r2SCAN predicts that a Si dangling bond (backed by three Si, a centre of the Pb family) near the interface of SiO₂/Si(001) interface (model 3) (0.9 Å into the Si from interface 1, total charge 0, reaction: Si-H + H2O → Si-OH + H2) (remark: one path at one site in one model; the reactants have a lower arrangement; only H's modes are counted; not checked against measurements) has a ZPE correction to E_a,fwd with ordinary hydrogen (protium) of -0.160 eV, a zero-point vibrational energy (ZPVE) correction to the forward barrier height, deuterium case of -0.113 eV, a ΔZPE of the reverse barrier with hydrogen of -0.022 eV, a zero-point contribution to the barrier of the back reaction with deuterium of -0.016 eV, a ZPE correction to ΔE_rxn with ordinary hydrogen (protium) of -0.138 eV and a difference in zero-point energy between products and reactants, with deuterium of -0.097 eV.